{"formula": "AgInTe2O8", "sg": "C2/m, #12", "case": "+3% biaxial strain in the (001) plane", "xc": "HSE06", "calculated band gap [eV]": 1.9}
{"formula": "Zr2TiSSe5", "sg": "Cm, #8", "case": "at 2 GPa", "xc": "rVV10", "lowest optical phonon at the zone centre (negative if imaginary) [cm⁻¹]": -27.92}
{"formula": "Cu4SnSiS6", "sg": "Cm", "case": "-3.6% biaxial strain in the (001) plane", "xc": "HSE06", "longest distance from Sn to its first shell of neighbours [Å]": 2.512, "strain normal to the (001) plane [%]": 2.383}
{"formula": "NaAgF2", "sg": "P63/mmc, #194", "xc": "PBEsol", "remark": "without LO-TO splitting", "top optical phonon [cm⁻¹]": 388}
{"formula": "Be2AsP7", "sg": "P1", "xc": "TM", "volume [Å³ per atom]": 17}
{"formula": "Cs3RbTeHI", "sg": "I4mm, #107", "xc": "PBEsol", "bulk modulus [GPa]": 11}
{"formula": "SrIn5", "sg": "P6/mmm, #191", "case": "+3.38% shear strain between [11-20] and [0001]", "xc": "PBEsol", "lowest optical phonon at the zone centre (negative if imaginary) [cm⁻¹]": 34.67}
{"formula": "Ti3Cu2", "sg": "I4/mmm, #139", "xc": "vdW-DF2", "density of states within about 0.2 eV of the Fermi level [states/eV per atom]": 1.075}